DFT results

Q: What does HSE06 give for IrRuGe₄ (#123)?
A: The formation energy is -0.2 eV per atom.

Task: estimate the r2SCAN result for PbMgC₂O₆ (#148).
Answer: formation energy -1.9 eV per atom